Computed values

HSE run on Rb2SrV4O12 (P4/nbm, No. 125) finished: computed band gap = 4.4 eV